DFT results

formula & space group & system & method & remark & net moment [μB per atom] \\
\hline
Pt$_{9}$NiMn$_{2}$ & P$\bar{3}$m1 & - & optB86b-vdW & - & 0.8 \\
Bi$_{2}$FeBa$_{3}$O$_{9}$ & P$\bar{3}$m1 & - & MGGAC & - & 0.3 \\
CrRbS$_{2}$ & R3m & +1% biaxial strain in the (10-10) plane & r²SCAN & - & 0.8 \\
OsHBr$_{6}$ & C2/m & at 2 GPa & LDA & - & 0.0 \\
NiCo$_{2}$FeN & P4/mmm & - & r²SCAN & - & 1.3 \\
MnSbO$_{2}$I & P2$_{1}$/m & - & AM05+U & not the ground state & 1.0 \\
Ni$_{2}$PtCoFe$_{2}$ & P4mm & -2.4% biaxial strain in the (110) plane, other dimensions held & PBEsol+SOC & - & 1.4 \\
FeMoCr$_{2}$ & Fm$\bar{3}$m & - & r²SCAN-L & not the ground state & 0.5 \\